Computed values

DFT (PBEsol) gives ordered Sc$_{0.5}$In$_{0.5}$N (space group No. 156) (pressure: 8 GPa) (remark: without LO-TO splitting) a maximum zone-center phonon frequency (no LO-TO splitting) of 572 cm^-1. DFT (r2SCAN) gives stannite Cu$_{2}$CdSnSe$_{4}$ (+4.5% strain along the [001] axis, no transverse cell relaxation) (remark: without LO-TO splitting) a maximum zone-center phonon frequency (no LO-TO splitting) of 214 cm^-1.